Simulation summary

| formula | symmetry | system | method | C33 [GPa] | C44 [GPa] | Poisson's ratio (Voigt–Reuss–Hill average) | polycrystalline P-wave velocity [km/s] | shear sound speed (polycrystalline) [km/s] | Debye temperature derived from elastic moduli [K] |
|---|---|---|---|---|---|---|---|---|---|
| rhombohedral Sn3La4 | #148 | on the lattice of La4Zn3 | DFT (PBEsol) | 146.5 | 23.84 | 0.350 | 4.000 | 1.923 | 217.6 |